First-principles data

| crystal | system | method | remark | 24-site mean of the magnitude of C_Q = eQV_zz/h for O-17 [MHz] | minimum magnitude of the ¹⁷O quadrupolar coupling constant C_Q over 24 sites [MHz] | max abs(C_Q) of ¹⁷O over 24 sites [MHz] | site-to-site variation in the absolute ¹⁷O quadrupole coupling constant C_Q (1σ, 24 sites) [MHz] | mean magnitude of the ¹⁷O quadrupolar coupling constant C_Q over the 4 sites coordinated by 3 In and 1 Zn [MHz] | size of the quadrupole coupling C_Q of ¹⁷O (mean over the 5 sites where it's bonded to 1 In, 1 Ga and 1 Zn) [MHz] |
|---|---|---|---|---|---|---|---|---|---|
| reduced-density amorphous InGaZnO4 (ρ = 5.53 g cm⁻³) | O atom (of those within 4 Å) whose 1s level changes most at an O vacancy holding one H (charge +1) | DFT (r2SCAN) | such values missed their lab check; a learned potential made the glass; some sites aren't minima in HSE06; some sites include a lasting rearrangement of the glass | 3.86 | 1.05 | 6.60 | 1.35 | 3.20 | 4.87 |